Simulation summary

Compound & System & Method & Average bond distance r(Ce–Cl) [Å] & Mean Ce–O(H2O) bond length [Å] & Number of hydrogen bonds accepted from the solute by outer-shell water molecules & Total number of HBs accepted from the outer solvating waters \\
\hline
CeCl(H2O)7²⁺ (aq) & dodecahedral, doublet & B3LYP-D4/C-PCM with 12 explicit outer waters & 2.996 & 2.576 & 13 & 6 \\